Calculated properties

substitutionally Ta-doped Σ5 (210)[001] symmetric tilt GB in fcc Cu, Ta at one atom per 0.14 nm² of GB, loading along the GB normal at 0 K, no Poisson relaxation, 30-site bicrystal cell, narrowest dimension 3.6 Å, GB separation 12 Å, strain from clean bicrystal length L0, σ > 0 in tension
functional: GGA-PBEsol
tensile stress at 0% strain: -6.3 GPa
tensile stress at 3% strain: 0.9 GPa
tensile stress at 6% strain: 7.0 GPa
tensile stress at 9% strain: 11.9 GPa
tensile stress at 12% strain: 15.7 GPa
tensile stress at 15% strain: 18.6 GPa